First-principles data

MnAl$_{2}$O$_{4}$ spinel [#227] | LDA+U | largest local magnetic moment (spin contribution): 4.514 μB [measured: ordered moment = 3.58 μB (spinel, for Mn, 4.2 K, tetrahedral site, inversion 0.042, not corrected for inversion, neutron diffraction)]
tetragonal LiBr [#139], selenium substitutional on bromine, under +2% of biaxial strain in the (001) plane, 1 in 16 | MACE-MPA-0 (machine-learned potential) | energy of substitution: 2.35 eV
rhombohedral WSiC$_{2}$ [#160], neutral carbon antisite on the tungsten site, 28-atom cell | r2SCAN meta-GGA | average DOS within approximately ±0.4 eV of the Fermi level: 0.352 states/eV per atom
RbC$_{2}$N$_{3}$, (100) slab, about 9 Å thick, with As for the outermost N | PBE0@PBE | E$_{vac}$ − E$_{CBM}$: 1.59 eV